amorphous SiO2 with 4.1 OH per nm², band of the antisymmetric deformation of SiH3 bonded to O (2 modes per cell) at the reacting site after the step O-H* + SiH3(NiPr2) → O-SiH3* + HNiPr2, 1.5 nm² cell; r²SCAN+rVV10 (remark: one small patch, and a learned potential made the glass; the product may have lower forms); share of the named motion in the band: 73 %